When BaAg<sub>2</sub>Se<sub>2</sub> [Pnma] is calculated with HSE, the calculated VBM–CBM gap is 1.14 eV.
When ScMgZnAl [F-43m] is calculated with r²SCAN, the calculated VBM–CBM gap is 0.00 eV.
We ran HSE on CsNdSnS<sub>4</sub> [P2<sub>1</sub>/m] (remark: 4f levels left out) and found that its calculated VBM–CBM gap is 3.04 eV.
We ran HSE on Li<sub>2</sub>SrGeTe<sub>4</sub> [I-42m] and found that its calculated VBM–CBM gap is 0.74 eV.